{"compound": "SiGeP2O", "space_group": "P2_1", "method": "HSE06@PBE", "calculated Eg [eV]": 2.0}
{"compound": "Na2Li2OSe", "space_group": "R-3m", "method": "HSE06@PBE", "calculated Eg [eV]": 2.2}